{"formula": "orthorhombic LaMoO3", "sg": "#62", "case": "temperature: 300", "xc": "Boltzmann equation in r2SCAN+U", "remark": "without scattering by spins", "average lattice thermal conductivity at 300 K (r2SCAN+U) [W/m·K]": 5.21, "minimum over directions of the lattice thermal conductivity κl at 300 K from Boltzmann transport using r2SCAN with a Hubbard U correction [W/m·K]": 4.98, "r2SCAN+U Boltzmann-transport phonon thermal conductivity anisotropy factor (highest/lowest direction) at T = 300 K": 1.09}